First-principles data

At the transition-state theory on ωB97M-V//r2SCAN+rVV10 level, the reaction O-H* + HfCl4 → O-HfCl3* + HCl at a full inhibitor layer of (dimethylamino)trimethylsilane (bound by SiMe3(NMe2) + H* → SiC3H9* + C2H7N; 2.7 per nm²) on a-Al2O3 (7.2 OH/nm²) (10 Pa gas pressure, 1.11 nm² cell) (remark: not checked against measurements; one patch of a glass that a learned potential made; the slab has a lower form; with estimated vibrations) shows an Arrhenius activation energy referenced to the adsorbed state at 250 °C of 0.80 eV, a log10 of the first-order rate constant for reaction of the adsorbed species, in s⁻¹, at 250 °C of 5.4, a log10 of the reverse rate constant in s⁻¹ at 250 °C of 9.8 and a log10 of the reactive uptake coefficient at 250 °C of -2.8.
According to transition-state theory on ωB97M-V//r2SCAN+rVV10, the reaction Hf(NEtMe)4 → HfC12H32N4(H)* (in which the surface's O-H bond parts, with what it took from the surface in brackets; Hf(NEtMe)4 = tetrakis(ethylmethylamido)hafnium) at a full inhibitor layer of acetic acid (bound by AcOH + OH* → C2H3O2* + H2O; 6.7 per nm²), less one molecule per cell, on a-HfO2 (6.7 OH/nm²) (10 Pa gas pressure, 1.19 nm² cell) (remark: not checked against measurements; one patch of a glass that a learned potential made; with estimated vibrations) has a log10 of the reverse rate constant in s⁻¹ at 250 °C of -1.4.
At the transition-state theory with Eckart tunneling on PBE0-D3(BJ)//ωB97X-D3(BJ) level, gas-phase silyl group transfer between B(CH3)3 and SiH4 producing CH3B(CH3)SiH3 and CH4 (remark: not checked against measurements) shows a log10 of the bimolecular rate constant in cm³/(molecule·s) at 100 °C (high-pressure limit) of -28.3, a log10 of the bimolecular rate constant in cm³/(molecule·s) at 200 °C (high-pressure limit) of -25.1, a log10 of the bimolecular rate constant in cm³/(molecule·s) at 300 °C (high-pressure limit) of -23.0 and a log10 of the bimolecular rate constant in cm³/(molecule·s) at 400 °C (high-pressure limit) of -21.4.
At the PBEsol ΔSCF on r2SCAN+rVV10 geometries level, a surface O atom (bonded to Si, and to Hf of the adsorbate; 0.3 Å below the adsorbate-free surface's top heavy atom) beside the adsorbed product of the step O-HfCl3* + H2S → O-HfCl2(SH)* + HCl (earlier: HfCl4 binds at O-H and loses Cl as HCl) on α-cristobalite SiO2(101) with 4.9 single silanols per nm² (coverage 0.61 per nm²) (remark: its lab check passed, but had no case like this; the product may have lower forms) shows an O 1s core-level binding energy (CLBE, from the surface's pre-adsorption vacuum level, aligned to one measured peak) of 537.19 eV and a ΔEB(O 1s) relative to the substrate line of -0.75 eV.